compound; system; method; remark; X-ray absorption cross-section σ at O K-edge peak 1 of 3 [Mb]; O K-edge XANES peak height (absolute cross section, 2nd of 3 peaks) [Mb]; O K-edge absorption cross section at the 3rd of 3 peaks [Mb]
In-Ga-Zn oxide (amorphous, 5:1:3 metal atomic ratio); O atom (neighbours Zn at 1.99 Å (which has 4 O), In at 2.21 Å (5 O), In at 2.26 Å (6 O), In at 2.35 Å (6 O)), defect-free, quenched sample 6, 1 eV broadening, energy scale calibrated to ZnO's measured peak; r2SCAN with a full core hole; "not checked against measurements; a learned potential made the glass"; 1.09; 0.76; 0.39